First-principles data

hexagonal La2LuAlO6 in #187 by optB88-vdW → hole effective mass (harmonic mean over directions) 2.142 m_0
orthorhombic Sr2BiTaO6 in #25, at a pressure of 4 GPa by PBEsol (remark: doubtful) → hole effective mass (harmonic mean over directions) 1.168 m_0
orthorhombic barium fluoride by PBE → hole effective mass (harmonic mean over directions) 2.272 m_0
trigonal HgZn3S2Te2 in #156 by PBEsol+D3 (remark: doubtful: the gap is so narrow that the bands may be inverted) → hole effective mass (harmonic mean over directions) 0.222 m_0
tetragonal Rb2Ge2Cl3Br3 in #115 by PBE → hole effective mass (harmonic mean over directions) 0.041 m_0
hexagonal LuZn3PAs2 in #187, uniaxial [0001] strain of -1% by LDA (remark: doubtful) → hole effective mass (harmonic mean over directions) 0.247 m_0
monoclinic SnCdO2 in #8 by LDA → hole effective mass (harmonic mean over directions) 0.301 m_0
tetragonal CaPbSn2O6 in #123 by PBE (remark: doubtful) → hole effective mass (harmonic mean over directions) 1.761 m_0
orthorhombic ZnSn2O5 in #63 by PBEsol (remark: doubtful) → hole effective mass (harmonic mean over directions) 1.216 m_0
monoclinic Mg2CdZn5O8 in #8, (001) plane strained biaxially by -1% by PBEsol → hole effective mass (harmonic mean over directions) 0.678 m_0, E(ε) − E(0) 1.285 meV atom⁻¹, avg. in-plane stress (+ = tension) -1.543 GPa
Mg3Zn5SSe7 in Pm, -3% biaxial strain in the (010) plane by PBE → hole effective mass (harmonic mean over directions) 0.367 m_0, E(ε) − E(0) 13.81 meV atom⁻¹, avg. in-plane stress (+ = tension) -2.961 GPa
perovskite SrTaNO2, (100) plane strained biaxially by +1.5% by PBEsol → hole effective mass (harmonic mean over directions) 0.376 m_0, E(ε) − E(0) 7.278 meV atom⁻¹, avg. in-plane stress (+ = tension) 6.113 GPa
rhombohedral MgZn4S5 in #160, +3% biaxial (0001) strain at constant perpendicular cell length by PBE → hole effective mass (harmonic mean over directions) 0.475 m_0
alpha-LiH2N by GLLB-SC → hole effective mass (harmonic mean over directions) 6.318 m_0
rhombohedral BTO in #160, (0001) plane strained biaxially by -2.4% by GLLB-SC → hole effective mass (harmonic mean over directions) 2.108 m_0
KLaZr2O6 in I-42m, +2.4% biaxial strain in the (001) plane, other dimensions held by r2SCAN → hole effective mass (harmonic mean over directions) 1.417 m_0, avg. in-plane stress (+ = tension) 7.871 GPa
cubic SrZrO3 in Pm-3m by PBEsol (remark: doubtful) → hole effective mass (harmonic mean over directions) 1.230 m_0
Sb2SeTe2, sheet, uniaxial ε = +0.75% along the shortest lattice translation by r2SCAN (remark: doubtful) → hole effective mass (harmonic mean over directions) 0.508 m_0
cubic Cd4TeS3 in #215, uniaxial [111] strain of +2.4% by r2SCAN → hole effective mass (harmonic mean over directions) 0.297 m_0, E(ε) − E(0) 2.889 meV atom⁻¹, uniaxial stress (+ tensile, − compressive) 1.514 GPa
Ge3SSeTe in Cm by PBE (remark: doubtful) → hole effective mass (harmonic mean over directions) 0.270 m_0
orthorhombic germania (GeO2) in #20, (001) plane strained biaxially by +2% by PBE (remark: doubtful) → hole effective mass (harmonic mean over directions) 3.658 m_0
macedonite (PTO) by LDA → hole effective mass (harmonic mean over directions) 0.434 m_0
rhombohedral MnZrO3 in #148, constrained to the MnTiO3 lattice by PBE → hole effective mass (harmonic mean over directions) 2.402 m_0, maximum atom-resolved spin moment 4.282 μB
tetragonal K2ZnF2Cl2 in #139 by PBEsol → hole effective mass (harmonic mean over directions) 0.868 m_0
tetragonal CsLiZnF4 in #123 by PBEsol → hole effective mass (harmonic mean over directions) 1.653 m_0
monoclinic titanium orthosilicate (TiSiO4) in #12, uniaxial [010] strain of +1.5% by PBEsol → hole effective mass (harmonic mean over directions) 1.918 m_0, E(ε) − E(0) 1.979 meV atom⁻¹, uniaxial stress (+ tensile, − compressive) 4.490 GPa
WMoS2Se2 in P-6m2 by GLLB-SC (remark: doubtful) → hole effective mass (harmonic mean over directions) 0.772 m_0
rhombohedral B2NP in #160 by PBE → hole effective mass (harmonic mean over directions) 0.302 m_0, arithmetic mean of the Voigt and Reuss shear moduli 182.9 GPa, modulus of elasticity (Hill average) 426.6 GPa, c11 424.9 GPa, c12 99.20 GPa
tetragonal Ba2ZrSnO6 in #123, (001) plane strained biaxially by -2.4% by mBJ (remark: doubtful) → hole effective mass (harmonic mean over directions) 1.808 m_0
trigonal YScAlN3 in #156 by PBE → hole effective mass (harmonic mean over directions) 0.422 m_0, arithmetic mean of the Voigt and Reuss shear moduli 109.5 GPa, modulus of elasticity (Hill average) 275.6 GPa, c11 348.4 GPa, c12 126.7 GPa
ScGa3O6 in Cm, +3% biaxial strain in the (001) plane by LDA (remark: doubtful) → hole effective mass (harmonic mean over directions) 1.022 m_0
Ba2LaTaO6 in R-3 by PBE (remark: doubtful) → hole effective mass (harmonic mean over directions) 2.566 m_0